Simulation summary

Q: What does r²SCAN give for Sc3HfZr2N6 (C2/m)?
A: The rigidity modulus is 177 GPa, the Young's modulus is 426 GPa, the ν is 0.20, the mass density is 6.90 g/cc, the K is 239 GPa and the universal anisotropy index A^U is 0.02.

Q: What does r²SCAN give for Sr<sub>3</sub>Pd<sub>2</sub>Au<sub>2</sub>Si<sub>4</sub> (#71)?
A: The rigidity modulus is 37.1 GPa, the Young's modulus is 96.9 GPa, the ν is 0.31, the mass density is 6.89 g/cc, the K is 81.4 GPa and the universal anisotropy index A^U is 0.19.

Task: estimate the r²SCAN result for Rh<sub>5</sub>Zn<sub>2</sub>SiB<sub>2</sub> (#127).
Answer: rigidity modulus 91.4 GPa, Young's modulus 243 GPa, ν 0.33, mass density 9.57 g/cc, K 238 GPa and universal anisotropy index A^U 0.25

Task: estimate the r²SCAN result for Zr<sub>2</sub>IrP (#11).
Answer: rigidity modulus 75.9 GPa, Young's modulus 198 GPa, ν 0.30, mass density 9.26 g/cc, K 164 GPa and universal anisotropy index A^U 0.33